First-principles data

crystal, symmetry, system, functional, result
orthorhombic AgMg2GaSe4, Pmn21, -, HSE, calculated Eg 2.60 eV
tetragonal Sr4SbAsO, I4mm, -, HSE, phonon thermal conductivity in the direction of highest conductivity at 300 K from HSE06 Boltzmann transport calculations 2.11 W/m·K
Sn2Sb2Te4S, P-3m1, -, r2SCANh, net spin moment 0.00 μB/atom
cubic ScZr3N, Pm-3m, "wavelength: 633, thickness: 10", GGA-PBEsol, average 400–700 nm optical absorption per particle volume for a small spherical nanoparticle in water 13.4 μm² per μm³; average 700–1350 nm optical absorption per particle volume for a small spherical nanoparticle in water 6.1 μm² per μm³; ⟨ε2^inter⟩ (λ = 800–2500 nm) 33.8